{"compound": "CrNiTe2", "space_group": "P-3m1", "method": "PBE", "magnetic moment [μB per atom]": 0.7}